Computed values

With DD-r2SCANH with spin-orbit coupling, we obtain for Mg1 S3 Zr1 [R-3] a bandgap difference (lowest direct − fundamental, DD-r2SCANH) of 0.40 eV.

Calculations on ZnBeSi2N4 [Pc] with DD-r2SCANH with spin-orbit coupling yield a bandgap difference (lowest direct − fundamental, DD-r2SCANH) of 0.00 eV.

Calculations on F1 H5 In3 O8 Tl1 [Pmn2_1] with DD-r2SCANH with spin-orbit coupling yield a bandgap difference (lowest direct − fundamental, DD-r2SCANH) of 0.00 eV.

Calculations on N1 Si1 [Pnnm] with DD-r2SCANH yield a bandgap difference (lowest direct − fundamental, DD-r2SCANH) of 0.68 eV.